{"compound": "monoclinic Hf2ZrS3Se3", "space_group": "Cm", "system": "isolated sheet, 2 ML", "method": "PBE+D3(BJ)", "calculated band gap [eV]": 0.6}
{"compound": "BaSbCl", "space_group": "Cc", "method": "vdW-DF-C09", "remark": "doubtful: it relaxed to a cell whose proportions differ from the given one's by over 8%", "cell volume per atom [A^3/atom]": 36}
{"compound": "rock-salt TiC", "space_group": "Fm-3m", "system": "B(C), 1 in every 27 substituted", "method": "GGA-PBE", "a [Å]": 4.340, "average nearest-neighbor distance at the 6-coordinate dopant site [Å]": 2.214, "ΔV_atom/V_atom [%]": 0.420}
{"compound": "orthorhombic Hf2Ni3Si4", "space_group": "Cmce", "system": "(110) surface, film 4.8 angstroms in thickness", "method": "r²SCAN", "average nearest-neighbor distance [Å]": 2.337, "extent of the slab's atomic coordinates along the surface normal [Å]": 3.819, "closest atom–atom distance [Å]": 2.199}
{"compound": "FeB-type HfSi", "system": "(100) surface, film 6.9 angstroms in thickness", "method": "PW91", "remark": "doubtful: it includes the strain energy of another functional's geometry", "surface energy [J m-2]": 2.4}
{"compound": "delta-TiN", "measured": "shear modulus 173 GPa (Brillouin scattering), Young's modulus 440 GPa, C11 625 GPa (cubic), C12 171 GPa (cubic), C44 163 GPa (cubic), Poisson's ratio 0.25", "method": "GFN1-xTB (tight binding)", "polycrystalline shear modulus in the Voigt-Reuss-Hill approximation [GPa]": 103.7, "VRH-averaged elastic modulus E [GPa]": 271.6, "stiffness matrix element C11 [GPa]": 376.7, "stiffness matrix element C12 [GPa]": 167.7, "stiffness matrix element C44 [GPa]": 103.2, "VRH Poisson's ratio": 0.309}
{"compound": "WZ GaAs", "system": "(10-10) surface, film 7.0 angstroms in thickness", "measured": "GaAs (F-43m): surface energy 0.76 J/m² ((110) face, fracture surface energy)", "method": "PET-MAD-S 1.6 (machine-learned potential)", "surface energy [J m-2]": 0.6}
{"compound": "orthorhombic VWSi4", "space_group": "Cmmm", "method": "PET-OMAD-S (machine-learned potential)", "polycrystalline shear modulus in the Voigt-Reuss-Hill approximation [GPa]": 151.9, "VRH-averaged elastic modulus E [GPa]": 362.2, "VRH Poisson's ratio": 0.192, "speed of sound (longitudinal, polycrystalline) [km/s]": 7.339, "polycrystalline transverse sound velocity [km/s]": 4.532, "Debye temperature from elastic constants [K]": 633.2}
{"compound": "HfNiSi2", "space_group": "Pmn21", "method": "GGA-PBEsol", "mean density of states in a window of roughly ±0.2 eV centred on EF [states/eV per atom]": 0.281}
{"compound": "tetragonal ordered Ta0.5Nb0.5Se4", "space_group": "P422", "system": "(110) surface, film 12.5 angstroms in thickness", "method": "LDA", "workfunction [eV]": 4.2}
{"compound": "ScFeRh", "space_group": "Imma", "method": "GGA-PBE", "cell volume per atom [A^3/atom]": 15}
{"compound": "monoclinic ordered Pt2Ge0.5Si0.5", "space_group": "C2/m", "system": "(100) surface, film 10.0 angstroms in thickness", "method": "GGA-PBEsol", "workfunction [eV]": 5.0}
{"compound": "rhombohedral GaAl5N6", "space_group": "R3", "system": "Ge(Ga), 1 in every 4 substituted", "method": "GGA-PBE", "a [Å]": 5.457, "lattice parameter c [Å]": 15.23, "average nearest-neighbor distance at the 4-coordinate dopant site [Å]": 2.039, "ΔV_atom/V_atom [%]": 0.854}
{"compound": "t-ZrO2", "system": "(100) surface, film 9.0 angstroms in thickness", "measured": "ZrO2 (tetragonal, P42/nmc): mean surface energy 0.9 J/m² (nanostructure, surface enthalpy, nanocrystalline samples, area from XRD crystallite size, oxide melt solution calorimetry)", "method": "GGA-PBE", "remark": "doubtful: it includes the strain energy of another functional's geometry", "surface energy [J m-2]": 1.4}
{"compound": "hexagonal InAlS3", "space_group": "P6_3/mmc", "system": "(10-10) surface, film 13.5 angstroms in thickness", "method": "LDA", "surface energy [J m-2]": 0.5}
{"compound": "hexagonal Au2AgSn", "space_group": "P-6m2", "method": "PET-OMat-S (machine-learned potential)", "lowest zone-center optical phonon frequency (negative if imaginary) [cm-1]": 69.37}